Computed values

Calculations on the (101) surface of TiAl3-type Pt$_{3}$V (half a plane of V termination above Pt) with r2SCAN meta-GGA yield an outer atoms move out from slab middle (V) of -0.35 Å.
Calculations on the (10$\bar{1}$) surface of Ni$_{2}$TaTe$_{3}$ (space group P2$_{1}$/m, No. 11) (2 Te termination above Te) with r2SCAN+rVV10 yield an outer atoms move out from slab middle (Te) of 0.01 Å.
With r2SCAN meta-GGA, we obtain for the (001) surface of Nb$_{5}$TiC$_{4}$ (space group C2/m, No. 12) (half a plane of Nb termination above Nb and C) an outer atoms move out from slab middle (Nb) of -0.20 Å.
With r2SCAN meta-GGA, we obtain for the (010) surface of ReCeB$_{4}$ (space group Pbam, No. 55) (2 B termination above Ce) an outer atoms move out from slab middle (B) of -0.14 Å.